1. Y$_2$Te$_2$S (space group Ibam, orthorhombic): r²SCAN and r²SCAN+rVV10 maximum polar LO phonon wavenumber 347 cm^-1
2. CoO$_2$H (cobalt oxide hydroxide) (space group R-3m, rhombohedral), electrons: r²SCAN+U+SOC Seebeck coefficient (1e+18 cm⁻³ doping, 600 K) -782 uV/K, Seebeck coefficient (1e+19 cm⁻³ doping, 600 K) -584 uV/K, Seebeck coefficient (1e+20 cm⁻³ doping, 600 K) -386 uV/K, Seebeck coefficient (1e+21 cm⁻³ doping, 600 K) -199 uV/K
3. Ba$_3$P$_{14}$ (space group P2$_1$/c, monoclinic), electrons: r²SCAN+SOC Seebeck coefficient (1e+18 cm⁻³ doping, 600 K) -684 uV/K, Seebeck coefficient (1e+19 cm⁻³ doping, 600 K) -487 uV/K, Seebeck coefficient (1e+20 cm⁻³ doping, 600 K) -293 uV/K, Seebeck coefficient (1e+21 cm⁻³ doping, 600 K) -116 uV/K
4. Cd$_2$OSe (space group Cmc2$_1$, orthorhombic): r²SCAN phonon free energy F$_{ph}$(50 K) 32 meV/atom, phonon free energy F$_{ph}$(100 K) 26 meV/atom, phonon free energy F$_{ph}$(200 K) 2 meV/atom, phonon free energy F$_{ph}$(298 K) -32 meV/atom, phonon free energy F$_{ph}$(600 K) -177 meV/atom, phonon free energy F$_{ph}$(1000 K) -430 meV/atom
5. NaBS$_2$O$_8$ (space group P2/c, monoclinic), holes: r²SCAN+SOC (remark: The holes are so heavy that they may hop rather than move in bands, which the calculation assumes) Seebeck coefficient (1e+18 cm⁻³ doping, 600 K) 757 uV/K, Seebeck coefficient (1e+19 cm⁻³ doping, 600 K) 559 uV/K, Seebeck coefficient (1e+20 cm⁻³ doping, 600 K) 362 uV/K, Seebeck coefficient (1e+21 cm⁻³ doping, 600 K) 171 uV/K
6. In$_2$SiS$_3$ (space group P-1, triclinic): r²SCAN+rVV10 and r²SCAN effective LO phonon energy ħω_LO 19 meV
7. SrCo$_2$(AsO$_4$)$_2$ (space group P-1, triclinic): r²SCAN+U c$_v$ at 298 K 0.504 J g⁻¹ K⁻¹
8. YAgHfS$_4$ (space group Imma, orthorhombic), for T = 300 K: r²SCAN a-axis lattice thermal conductivity of a single 100 nm grain 1.4 W/mK, b-axis lattice thermal conductivity of a single 100 nm grain 1.3 W/mK, intragrain lattice thermal conductivity along c for a grain size of 100 nm 1.2 W/mK
9. skutterudite-type nickel triphosphide: r²SCAN SC gap 0.73 meV, relative spread of the superconducting gap 35 %, London penetration depth λ$_L$ 91 nm, coherence length ξ 53 nm, γ (with electron-phonon mass enhancement) 7.4 mJ/(K² mol of formula units), sum of the spin-up and spin-down DOS at the Fermi energy 0.50 per eV per atom
10. CdSnSbAs (space group I2$_1$2$_1$2$_1$, orthorhombic), for T = 600 K: r²SCAN+rVV10 median mean free path of heat-carrying phonons 62 nm, median heat-carrier speed 1.9 km/s, median relaxation time of heat-carrying phonons 35 ps
11. CaMnCoGe$_2$ (space group I-4m2, tetragonal): GGA-PBEsol minority-spin electron-phonon coupling constant λ 0.15, transport e-ph coupling strength of minority-spin electrons 0.15
12. half-Heusler MgCuBi (space group F-43m, cubic), holes: HSE06+SOC Seebeck coefficient (1e+18 cm⁻³ doping, 300 K) -3 uV/K, Seebeck coefficient (1e+19 cm⁻³ doping, 300 K) -3 uV/K, Seebeck coefficient (1e+20 cm⁻³ doping, 300 K) -2 uV/K, Seebeck coefficient (1e+21 cm⁻³ doping, 300 K) 0 uV/K
13. MgNiO$_2$ (space group P4/mmm, tetragonal): PBEsol+U position of the strongest infrared absorption band 390 cm^-1, integrated intensity of the strongest infrared absorption band 1449 km/mol, total IR intensity 2295 km/mol, maximum polar LO phonon wavenumber 634 cm^-1
14. MnSc$_2$Se$_4$ (space group C2/m, monoclinic): r²SCAN c$_v$ at 298 K 0.359 J g⁻¹ K⁻¹
15. Ca$_2$W$_3$O$_8$ (space group Cm, monoclinic), electrons: HSE06+SOC Seebeck coefficient (1e+18 cm⁻³ doping, 300 K) -751 uV/K, Seebeck coefficient (1e+19 cm⁻³ doping, 300 K) -552 uV/K, Seebeck coefficient (1e+20 cm⁻³ doping, 300 K) -354 uV/K, Seebeck coefficient (1e+21 cm⁻³ doping, 300 K) -159 uV/K
16. ZnGeAs$_2$ (zinc germanium arsenide) (space group P-4m2, tetragonal), for T = 600 K: r²SCAN a-axis lattice thermal conductivity of a single 100 nm grain 6.8 W/mK, b-axis lattice thermal conductivity of a single 100 nm grain 6.8 W/mK, intragrain lattice thermal conductivity along c for a grain size of 100 nm 5.2 W/mK